Crystal, Symmetry, System, Method, Remark, Result, measured
CuAu-ordered AlGaAs2, P-4m2, -, GFN1-xTB (tight binding), -, Hill shear modulus 29.37 GPa; polycrystalline Young's modulus (Hill) 76.06 GPa; energy difference ΔE with respect to the Pmn21 phase -7.07 meV atom⁻¹, -
Al₄SbP₃, P4̄3m, same cell size and shape as Al₄AsP₃, GFN1-xTB (tight binding), -, Hill shear modulus 30.95 GPa; polycrystalline Young's modulus (Hill) 82.25 GPa; elastic stiffness coefficient c11 107.8 GPa; elastic stiffness coefficient c12 66.06 GPa; elastic stiffness coefficient c44 40.30 GPa; Poisson's ratio (Voigt–Reuss–Hill average) 0.329, -
Zn₇S₆Se, Imm2, -, Stillinger-Weber (force field), -, Hill shear modulus 25.92 GPa; polycrystalline Young's modulus (Hill) 70.17 GPa; Poisson's ratio (Voigt–Reuss–Hill average) 0.354; polycrystalline longitudinal sound velocity 5.186 km/s; polycrystalline shear wave velocity 2.466 km/s; Debye temperature from elastic wave velocities 302.8 K, -
MnFePtNi, P4mm, -, MACE-MPA-0 (machine-learned potential), -, Hill shear modulus 80.40 GPa; polycrystalline Young's modulus (Hill) 209.6 GPa, -
titanium mononitride, P6̄m2, -, PET-OMat-S (machine-learned potential), -, Hill shear modulus 172.8 GPa; polycrystalline Young's modulus (Hill) 424.3 GPa; energy difference ΔE vs. the rock salt (B1) structure 314.8 meV atom⁻¹, "TiN (Fm-3m): Young's modulus 350 GPa; TiN (cubic, Fm-3m): shear modulus 192 GPa"
WMoO₅, C2/m, "C2/m site ordering, fraction of unlike pairs = 86%", PET-OMat-S (machine-learned potential), -, Hill shear modulus 72.29 GPa; polycrystalline Young's modulus (Hill) 190.1 GPa; highest Γ-point phonon frequency of the simulation cell 926.9 cm⁻¹; E − E(Amm2 ordering) -29.24 meV atom⁻¹; Poisson's ratio (Voigt–Reuss–Hill average) 0.315; polycrystalline longitudinal sound velocity 6.657 km/s, -
Sc₂GaN₃, P4/mmm, same cell size and shape as Sc₂AlN₃, PBEsol, -, Hill shear modulus 162.3 GPa; polycrystalline Young's modulus (Hill) 397.4 GPa; elastic stiffness coefficient c11 464.2 GPa; elastic stiffness coefficient c12 104.2 GPa; elastic stiffness coefficient c13 144.7 GPa; elastic stiffness coefficient c33 445.4 GPa, -
Li₅AgCl₆, C2/m, -, PET-OMAD-S+D3(BJ) (machine-learned potential), -, Hill shear modulus 22.25 GPa; polycrystalline Young's modulus (Hill) 56.90 GPa, -
GaAl₂As₃, P3m1, -, PBE+D4, -, Hill shear modulus 41.79 GPa; polycrystalline Young's modulus (Hill) 105.0 GPa, -
Pd₃Hg, Pm3̄m, -, PET-OMAD-S (machine-learned potential), -, Hill shear modulus 33.84 GPa; polycrystalline Young's modulus (Hill) 94.78 GPa; elastic stiffness coefficient c11 175.7 GPa; elastic stiffness coefficient c12 150.2 GPa; elastic stiffness coefficient c44 63.61 GPa; Poisson's ratio (Voigt–Reuss–Hill average) 0.401, -
In₃AlP₂Sb₂, R3m, -, PBE, -, Hill shear modulus 23.26 GPa; polycrystalline Young's modulus (Hill) 60.00 GPa; elastic stiffness coefficient c11 78.86 GPa; elastic stiffness coefficient c12 33.51 GPa; elastic stiffness coefficient c13 26.65 GPa; elastic stiffness coefficient c33 97.32 GPa, -
Al₄P₃As, Cm, -, PET-OMAD-S (machine-learned potential), -, Hill shear modulus 40.65 GPa; polycrystalline Young's modulus (Hill) 104.0 GPa, -
NiAg, R-3m, -, SevenNet-l3i5 (machine-learned potential), -, Hill shear modulus 43.79 GPa; polycrystalline Young's modulus (Hill) 118.4 GPa; elastic stiffness coefficient c11 222.7 GPa; elastic stiffness coefficient c12 117.5 GPa; elastic stiffness coefficient c13 80.83 GPa; elastic stiffness coefficient c33 199.6 GPa, -
Hg₂ZnTe₃, P3m1, -, AM05, "doubtful: the k-mesh, or the interpolation on it, may be too coarse", Hill shear modulus 13.72 GPa; polycrystalline Young's modulus (Hill) 36.91 GPa; elastic stiffness coefficient c11 58.76 GPa; elastic stiffness coefficient c12 31.56 GPa; elastic stiffness coefficient c13 26.73 GPa; elastic stiffness coefficient c33 70.59 GPa, -
CoNiCu, I4mm, -, EAM (force field), -, Hill shear modulus 70.79 GPa; polycrystalline Young's modulus (Hill) 184.6 GPa; elastic stiffness coefficient c11 278.8 GPa; elastic stiffness coefficient c12 64.76 GPa; elastic stiffness coefficient c13 129.8 GPa; elastic stiffness coefficient c33 207.6 GPa, -
CaSrTi₂O₆, Fm3̄m, -, SevenNet-0 (machine-learned potential), -, Hill shear modulus 98.99 GPa; polycrystalline Young's modulus (Hill) 249.1 GPa; elastic stiffness coefficient c11 313.0 GPa; elastic stiffness coefficient c12 101.3 GPa; elastic stiffness coefficient c44 94.66 GPa; Poisson's ratio (Voigt–Reuss–Hill average) 0.258, -